DFT results

| formula | symmetry | method | remark | ΔEf [eV per atom] | experimental value |
|---|---|---|---|---|---|
| rhombohedral Sn2GeSi | R-3m, no. 166 | optB88-vdW | - | 0.16 | - |
| orthorhombic PtPdGe2 | Pmn21, no. 31 | AM05 | doubtful: it includes the strain energy of another functional's geometry | -0.47 | - |
| tetragonal copper(II) selenide | P4/nmm, no. 129 | SevenNet-l3i5 (machine-learned potential) | doubtful: it includes the strain energy of another functional's geometry | -0.06 | CuSe (α, P63/mmc): formation enthalpy -39.5 kJ/mol, or -0.2047 eV/atom (298 K) |
| rhombohedral Ga5P3As2 | R3m, no. 160 | PBEsol+D3(BJ) | doubtful: it includes the strain energy of another functional's geometry | -0.30 | - |
| HfSn2SiO8 | P-1 | DFT (PBEsol) | doubtful: it includes the strain energy of another functional's geometry | -2.28 | - |
| orthorhombic Zn4S3Se | Pmm2, no. 25 | DFT (PBEsol) | - | -0.78 | - |
| monoclinic CrNbS4 | Cm, no. 8 | PET-OMat-S (machine-learned potential) | doubtful: it includes the strain energy of another functional's geometry | -0.80 | - |
| monoclinic Cs4Te5Se | Cm, no. 8 | DFT (PBE) | - | -0.76 | - |